Calculated properties

triiron tetraoxide (Fe$_3$O$_4$) in No. 74 by r²SCAN+U -> density 5.11 g/cm³ [experiment: Fe3O4 (cubic, Fd-3m): density = 5.18 g/cm³ (293 K)]